Calculated properties

When gaseous In(NCO)3 (name: tris(isocyanato)indium) is calculated with ωB97M-V//ωB97X-D3(BJ), the In 5s character of the excess-electron orbital in the relaxed anion is 41 %, the In 5p character of the excess-electron orbital in the relaxed anion is 27 %, the N 2p character of the excess-electron orbital in the relaxed anion is 13 %, the O 2p character of the excess-electron orbital in the relaxed anion is 6 %, the weight of the relaxed anion's excess-electron orbital outside the span of the occupied free-atom shells is 5 % and the rms radius of the added electron's orbital at the anion equilibrium geometry is 2.1 Å.